First-principles data

With DFT-PBEsol, we obtain for a (010) slab of Cd2Cs2OSe2 in C2/m (10.8 Å film) an E_surf of 0.4 J m⁻².
With DFT-r2SCAN, we obtain for a (11-20) slab of BaSb2Zn2 in P-3m1 (6.8 Å film) an E_surf of 0.4 J m⁻².
With MACE-MPA-0 (machine-learned potential), we obtain for a (101) slab of AsCeORu in P4/nmm (10.8 Å film) an E_surf of 1.1 J m⁻².
With DFT-PBEsol, we obtain for a (11-20) slab of PtU in R-3m (7.1 Å film) an E_surf of 1.9 J m⁻².
Calculations on a (110) slab of F8NiY2 in C2/m (11.0 Å film) with PET-OMat-S (machine-learned potential) yield an E_surf of 1.0 J m⁻².
Calculations on a (010) slab of AgSSrTe2Y in Cmcm (14.3 Å film) with PET-MAD-S 1.6 (machine-learned potential) yield an E_surf of 0.6 J m⁻².
With SevenNet-l3i5 (machine-learned potential), we obtain for the (100) surface of CaAu2Zn5 in Immm (9.5 Å film) an E_surf of 0.7 J m⁻².
Calculations on a (11-20) slab of AsC2Hf4S in P-6m2 (5.0 Å film) with DFT-r2SCAN yield an E_surf of 2.4 J m⁻².
With DFT-r2SCAN, we obtain for a (001) slab of Mg5Pd6Sn in P2/m (19.9 Å film) an E_surf of 1.3 J m⁻².
With DFT-HSE06, we obtain for a (001) slab of AlHfRh in Pnma (11.2 Å film) (remark: doubtful: it includes the strain energy of another functional's geometry) an E_surf of 2.0 J m⁻².
With PBEsol+D3, we obtain for a (110) slab of InMg3Zn2 in P4/mmm (9.2 Å film) (remark: doubtful: it includes the strain energy of another functional's geometry) an E_surf of 1.1 J m⁻².
With PET-MAD-S 1.6 (machine-learned potential), we obtain for a (110) slab of Ag5Al2 in I4/mmm (10.8 Å film) an E_surf of 1.0 J m⁻².
With AM05, we obtain for a (100) slab of Ni2PdTi2 in P4/mbm (13.5 Å film) (remark: doubtful: it includes the strain energy of another functional's geometry) an E_surf of 2.6 J m⁻².
With DFT (LDA), we obtain for the (100) surface of MgYAl4 in Immm (6.7 Å film) (remark: doubtful: it includes the strain energy of another functional's geometry) an E_surf of 1.2 J m⁻².
Calculations on a (100) slab of CdISbSe2 in C2/m (13.5 Å film) with rVV10+SOC (remark: doubtful: it includes the strain energy of another functional's geometry) yield an E_surf of 0.4 J m⁻².
Calculations on a (10-10) slab of HfSnZr in P-62m (6.7 Å film) with DFT-HSE06 (remark: doubtful: it includes the strain energy of another functional's geometry) yield an E_surf of 2.0 J m⁻².